Calculated properties

| compound | system | method | result |
|---|---|---|---|
| gaseous Ru(C7H4BrO2)(acac)2 (C7H4BrO2 has SMILES O=c1ccc(Br)ccc1[O-]) | from the crystal with space group P21, 2 formula units per primitive cell | r2SCAN on an unrelaxed geometry taken from a crystal | energy of the S = 3/2 state relative to the S = 1/2 state 164 kJ/mol |
| gaseous Co(C12H20P)(acac) (C12H20P has SMILES CC(C)(C)c1ccc(C(C)(C)C)[p-]1) | from the crystal with space group P-1, 2 formula units per primitive cell | r2SCAN on an unrelaxed geometry taken from a crystal | energy of the S = 3/2 state relative to the S = 1/2 state 70 kJ/mol; energy of the S = 5/2 state relative to the S = 1/2 state 354 kJ/mol |
| gaseous Ti(C5Me5)2(OtBu) | from the crystal with space group P21/c, 4 formula units per primitive cell | r2SCAN on an unrelaxed geometry taken from a crystal | energy of the S = 3/2 state relative to the S = 1/2 state 271 kJ/mol |
| gaseous V(acac)2O | from the crystal with space group P-1, 2 formula units per primitive cell | r2SCAN on an unrelaxed geometry taken from a crystal | energy of the S = 3/2 state relative to the S = 1/2 state 285 kJ/mol |
| gaseous Co3(CO)9Se | from the crystal with space group P-1, 2 formula units per primitive cell | r2SCAN on an unrelaxed geometry taken from a crystal | energy of the S = 3/2 state relative to the S = 1/2 state 138 kJ/mol; energy of the S = 5/2 state relative to the S = 1/2 state 269 kJ/mol; energy of the S = 7/2 state relative to the S = 1/2 state 537 kJ/mol; energy of the S = 9/2 state relative to the S = 1/2 state 908 kJ/mol; energy of the S = 11/2 state relative to the S = 1/2 state 1279 kJ/mol; energy of the S = 13/2 state relative to the S = 1/2 state 1649 kJ/mol |
| gaseous Co(C5H5)2 | from the crystal with space group P21/c, 2 formula units per primitive cell, hypothetical packing copied from the Fe analogue | r2SCAN on an unrelaxed geometry taken from a crystal | energy of the S = 3/2 state relative to the S = 1/2 state 149 kJ/mol; energy of the S = 5/2 state relative to the S = 1/2 state 627 kJ/mol |